First-principles data

| Crystal | Symmetry | Case | Theory | Calculated band gap [eV] | expt. |
|---|---|---|---|---|---|
| hexagonal strontium platinum gallium germanide (Sr3PtGa3Ge2) | P-62m, #189 | - | HSE12s | 0.00 | - |
| hexagonal scandium manganese germanide (Sc2Mn3Ge) | P63/mmc, #194 | (10-10) face, 4.2 Å film | HSE06 hybrid DFT | 0.00 | - |
| (001)-oriented tetragonal Tl2CdGeSe4 surface | I-42m, #121 | 16.7 Å film | HSE06 hybrid DFT | 0.25 | bulk Tl2CdGeSe4 (tetragonal, I-42m): band gap = 1.71 eV |
| (001)-oriented orthorhombic AgAsS surface | Pnma, #62 | 5.9 Å film | HSE06 hybrid DFT | 0.00 | - |
| CaFe2SiP | I4mm | - | MGGAC | 0.00 | - |
| rhombohedral manganese nickel fluoride (MnNiF6) | R-3, #148 | (11-20) face, 12.4 Å film | HSE06 hybrid DFT | 0.47 | - |
| trigonal SbTeCl | P3m1, #156 | - | r2SCAN+D3(BJ) | 1.23 | - |
| trigonal indium tin antimonide (InSnSb) | P3m1, #156 | (11-20) face, 10.7 Å film | rMS-RPBEl | 0.00 | - |
| IrRhGe4 | I41/amd | (010) surface, 8.3 Å film | HSE06 hybrid DFT | 0.00 | - |
| AuSnInSe3 | Cmcm | - | r2SCAN meta-GGA | 0.58 | - |
| PtSiS | Pca21 | - | HSE06 hybrid DFT | 1.92 | - |
| (10-10)-oriented rhombohedral intermetallic In5Sn surface | R32, #155 | 4.9 Å film | HSEsol | 0.00 | - |